Simulation summary

When a surface Pt atom (bonded to H and 9 Pt, and to Si of the adsorbate; 0.2 Å above the adsorbate-free surface's top heavy atom) beside reacted SiHMe3 (split into C3H9Si (on Pt) and H (on Pt)) on bare Pt(111) (coverage 0.94 per nm²) is calculated with r²SCAN+rVV10 (remark: other products may be lower), the length of the Pt–H bond is 1.87 Å, the minimum Pt–Pt bond length is 2.74 Å, the d_max(Pt–Pt) is 2.97 Å and the length of the Pt-Si bond to the adsorbed species is 2.37 Å.
When CH3CH(CH3)OH(ads) → CH3CH(CH2)OH(ads) + H(ads) on Me-amd-precovered (2.5 nm⁻²) Rh(111) (1.57 nm² cell, Me-amd: N,N'-dimethylacetamidinate) is calculated with r²SCAN+rVV10//rev-vdW-DF2 (remark: the same calculation in rev-vdW-DF2 missed its lab check on clean surfaces' barriers; the slab's lower magnetic state isn't used; it binds differently on the clean surface; the clean surface's cell may differ in width), the change in apparent activation energy relative to the clean surface, both measured from the gas phase is 0.18 eV.
When the reaction Cu(acac)2 → Cu(acac)* + acac* (dissociative adsorption) on bare W(110) (1.13 nm² cell) is calculated with r²SCAN+rVV10 (remark: crowded by its periodic images; the saddle covers only a later part of the step), the Bader charge of reacting W (TS) is 0.29 e and the Bader charge of reacting Cu (TS) is 0.18 e.
We ran RPBE//r²SCAN+rVV10 on the etch reaction CaF2(s) + 2 H2(g) → CaH2(g) + 2 HF(g) of bulk CaF2 (Fm-3m) (remark: only r2SCAN+rVV10 has a lab check's verdict) and found that its overall reaction energy per atom removed is 7.65 eV.
We ran HISS on H at an interstitial site in a-In2O3 (remark: a learned potential made the glass; the activation energy is too high, to judge by measurements) and found that its sample-to-sample standard deviation of the long-range migration barrier out of the deepest site, charge state +1 is 0.16 eV.
We ran r²SCAN+rVV10 on a C atom (in C10H9Co2O4; bonded to O and Co, and to Ir of the surface; one of 2 alike) of reacted dicobalt hexacarbonyl tert-butylacetylene (split into C10H9Co2O4 (on Ir), 2 × CO (on Ir) and H (on Ir)) on bare (111)-oriented iridium surface (adsorption density 0.63 nm⁻²) (remark: other products may be lower) and found that its length of the C–O bond is 1.17 Å, its length of the C–Co bond is 1.91 Å, its C–Ir bond length to the surface is 1.99 Å and its vertical distance above the highest heavy atom of the adsorbate-free surface is 2.2 Å.
When HF-mediated aqueous cleavage of the Si-O bond, deposited-SiO2 cluster model Si(OH)3-OC(O)CH3 (associative pathway, 3 additional explicit waters, etchant concentration 1 mol/L) is calculated with PBE0-D3(BJ)/SMD//B3LYP-D4 (remark: this method missed its lab check; in ωB97M-V/SMD it lies below a neighboring minimum, so is no barrier from that side), the ΔG(TS3, Si–O cleavage + H transfer) vs. separated reactants at 25 °C is 3.5 kJ/mol.
We ran r2SCAN on Sc on Hf's site next to interstitial Cu in monoclinic HfO2 (P21/c) (charge +2) and found that its average partial charge from Bader analysis of 2 oxygen atoms 1.6 Å away from the defect center is -1.16 e, its Bader charge on a single O atom at 2.0 Å from the defect centre is -1.36 e, its Bader charge on a single O atom at 2.4 Å from the defect centre is -1.35 e, its Bader charge on a single O atom at 2.7 Å from the defect centre is -1.29 e, its average partial charge from Bader analysis of 2 oxygen atoms 2.8 Å away from the defect center is -1.18 e and its Bader charge on a single O atom at 3.0 Å from the defect centre is -1.34 e.
When the gas-phase abstraction Co(Me-amd)2 + OH → Co(CH3NC(CH3)NCH2)(Me-amd) + H2O (Me-amd: N,N'-dimethylacetamidinate) is calculated with ωB97X-D3(BJ), the d(C-H) for the reacting bond of reactant 1 is 1.10 Å, the C–H Mayer bond order in the first reactant (reacting bond) is 0.96, the Hirshfeld stockholder charge of the first reactant's cobalt atom is 0.37 e and the Hirshfeld charge of the reaction-site C atom in the first reactant is -0.07 e.
We ran LAK on r²SCAN geometries on an O atom (bonded to 4 Zn; 3.45 Å from the defect) at an O vacancy (charge 0; the missing O was bonded to 1 Ga and 2 Zn; nearest metals Ga at 1.5 Å, Zn at 1.7 Å, Zn at 2.2 Å, Zn at 3.1 Å and Zn at 3.2 Å) in amorphous 1:1:4 indium-gallium-zinc oxide (remark: such values missed their lab check; a learned potential made the glass; the sign means little, as η is near 1) and found that its C_Q(¹⁷O) is -1.30 MHz.
When a substitutional Mn impurity at the Ga site (MnGa) in β-gallium(III) oxide (charge -1, spin 5/2, on the Ga site with 6 O at a mean 2.00 Å, about Cs symmetry, nucleus: O with 3 Ga at 1.84 to 2.03 Å and 1 Mn at 2.25 Å, 2.25 Å from the atom with the most spin, mean of 3 alike) is calculated with PBEsol on HSE06 geometries, the isotropic hyperfine parameter a for ¹⁷O is -8.81 MHz, the ¹⁷O dipolar hyperfine coupling T (A∥ = a_iso + 2T) is -1.35 MHz, the eQV_zz/h at the ¹⁷O nucleus is 3.48 MHz and the atomic spin population (Voronoi partitioning) is 0.053 electrons.
We ran PBEsol with a finer k-mesh on r²SCAN+rVV10 geometries on a short-circuited Mo(110)/Hf0.5Zr0.5O2(001)/Mo(110) capacitor with a polar Pca2_1 film (8 cation planes thick, ordered alloy, bcc Mo strained to fit the film, abrupt single-domain model, polarization counted from cubic fluorite, with Sr in place of all the outermost cations and 1 O removed for each outermost cation at its top interface, at the top electrode) (remark: the same calculation in r2SCAN+rVV10 missed its lab check; includes any change in the interface's bonding) and found that its ΔφBn on switching P from pointing toward the electrode to pointing away from it is -0.32 eV.
We ran r²SCAN+rVV10//rev-vdW-DF2 on the reaction SiH3N(CH3)2* → N(CH3)2* + SiH3* on Si-terminated IrSi(011) (axes b < a < c) precovered with 2.5 CH2CHCH2 per nm² (A = 1.57 nm²) (remark: the same calculation in rev-vdW-DF2 missed its lab check on clean surfaces' barriers; the layer rearranges into a higher form than its reference, and a lower one may exist; it may split as it lands; the path may rise further; only an estimate, as no saddle converged) and found that its barrier height from the adsorbed reactant to the transition state is 0.39 eV.
When a single Zr adatom on Al(110) is calculated with RPBE (remark: the same calculation in r2SCAN+rVV10 missed its lab check on barriers; the adatom is metastable, as it's lower once it enters or rearranges the surface), the adatom migration barrier for hopping in the second most favorable direction is 1.857 eV and the adatom–surface atom exchange barrier, Eex is 0.089 eV.
When ScCp2Cl adsorbed on Al/Sc-terminated Al3Sc(111) precovered with 6.9 CH3 per nm² (A = 2.03 nm²) is calculated with rev-vdW-DF2, the q_Bader(ads) is -0.08 e, the work function change upon adsorption, ΔΦ is 0.18 eV and the largest harmonic frequency of the adsorbed species is 3160 cm-1.
We ran RPBE on an O₂Si≡Si• centre near the SiO2/Si(111) interface (1.4 Å into the amorphous SiO2 from interface 1, total charge 0, reaction: Si-H → H in one of that atom's back bonds) (remark: one path at one site in one model; the same calculation in HSE06 missed its lab check) and found that its Ea (forward) is 2.46 eV, its reverse activation energy is 0.59 eV and its EFS − EIS is 1.86 eV.
When the reaction Si-H* + GeBr4 → Si-GeBr3* + HBr (ligand exchange on a hydrogen-ended surface) on H-saturated Si(100)-2×1 (two H per dimer, one on each Si) (simulation cell of area 1.18 nm²) is calculated with transition-state theory on rev-vdW-DF2//r²SCAN+rVV10 (remark: not checked against measurements), the log10(kf/s⁻¹) at 300 °C starting from the adsorbed pre-reaction complex is 2.0 and the log10(kf/s⁻¹) at 400 °C starting from the adsorbed pre-reaction complex is 3.7.
We ran HSE06 on r²SCAN geometries on an extra Ti atom in amorphous Si3N4 (charge +4, Fermi level at mid-gap, mean over cells' lowest sites) (remark: not checked against measurements; a learned potential made the glass; the guest binds to a flaw of the glass in some cells) and found that its E_sol (ref. free Ti atom) is -1.70 eV.
When F_i at the C-terminated core of the 90° Shockley partial in SiC (silicon carbide) (F-43m) (Burgers vector 1/6⟨112⟩, line along ⟨110⟩, glide plane (111), core structure: glide set, with the double-period reconstruction, one defect per 12.3 Å of line) is calculated with r2SCAN (remark: not checked against measurements), the core-site defect level (+1/0) above bulk Ev is 0.66 eV, the core-site defect level (0/-1) above bulk Ev is 1.55 eV and the ε(+1/-1) − E_VBM in the bulk is 0.71 eV.
When the aqueous conversion of [Co(C2H5O7P2)(H2O)3] (octahedral, quintet, ligand bound by 1 alcohol O and 2 phosphoryl O, protonated at phosphoryl O ×2) to [Co(C2H5O7P2)(H2O)4] (octahedral, quintet, ligand bound by 2 phosphoryl O, protonated at phosphoryl O ×2) (balanced by liquid water; ligand, in any protonation state: 1-hydroxyethane-1,1-diphosphonate) is calculated with ωB97M-V/SMD//B3LYP-D4 with no outer waters (remark: not checked against measurements; a ligand is largely a radical, so the oxidation state is only formal), the ΔG° at 25 °C is 5.4 kJ/mol.
We ran r²SCAN+rVV10//rev-vdW-DF2 on the reaction chd* → cyclo[CH2CHCHCHCHCH]* + H* on Ru(0001) precovered with 0.6 cymene per nm² (1.59 nm² cell, chd: 1,3-cyclohexadiene, cymene: p-cymene) (remark: the same calculation in rev-vdW-DF2 missed its lab check on clean surfaces' barriers; the clean surface's cell may differ in width; the top lies below the separated reactants or products) and found that its change in apparent activation energy relative to the clean surface, both measured from the gas phase is 0.30 eV.
When the reactant-side complex (gas-phase oxidative addition, PtCl2(CO) + Cl2 → PtCl4(CO)) (S = 0) is calculated with r²SCAN-D4//ωB97X-D3(BJ) (remark: not checked against measurements), the enthalpy at 298 K with respect to the infinitely separated reactants is -76.2 kJ/mol.
When N on C's site with added H near the interface of nitrided SiO2 on the polar faces of 4H-SiC (1.4 Å into 4H-SiC from interface 1, Si face (0001) of 4H-SiC against nitrided SiO2) is calculated with r2SCAN (remark: one site in one model; shallow levels aren't counted; its depth differs with its charge), the thermodynamically stable charge state with EF at the 4H-SiC valence band maximum is 2 e and the equilibrium defect charge with EF aligned to the bottom of the conduction band of 4H-SiC is 0.00 e.
When the reaction NiCl2* + SiH3* → NiCl* + SiH3Cl* on Ni/Si-terminated NiSi(010) (axes b < a < c) is calculated with harmonic transition-state theory on RPBE//rev-vdW-DF2 (remark: a pose with a barely broken bond is lower), the lg(kf/s⁻¹) at 200 °C, site-normalised, unit coverages is 7.0, the lg(kf/s⁻¹) at 300 °C, site-normalised, unit coverages is 7.9 and the lg(kf/s⁻¹) at 400 °C, site-normalised, unit coverages is 8.4.